Calculated properties

When MgAu3Al2 in P4/mmm is calculated with DFT (r2SCAN), the colour CIELAB (L*) is 93, the colour CIELAB (a*) is -1, the colour CIELAB (b*) is 1 and the colour CIELAB (C*) is 1.
When CsNbF6 in R-3 is calculated with DFT (r2SCAN), the distance to the next valence band is 0.00 eV.